Calculated properties

Task: estimate the r2SCAN meta-GGA result for an O atom (bonded to 2 In, 1 Ga and 1 Zn; 3.08 Å from the defect) at an O vacancy holding two H (charge +2; as one H on metal and a hydroxyl; the missing O was bonded to 3 In and 1 Zn; nearest metals In at 2.0 Å, In at 2.3 Å, In at 2.4 Å, Zn at 2.4 Å and Zn at 3.0 Å) in amorphous InGaZnO4 (remark: not checked against measurements; a learned potential made the glass; without the cell's charged background, about 0.2 eV higher per unit of positive charge; with the core hole its sign may differ).
Answer: ΔE_B(O 1s, initial state) with respect to the pristine-film O average 0.37 eV and initial-state O 1s core-level binding energy shift relative to the same atom in the defect-free structure 0.14 eV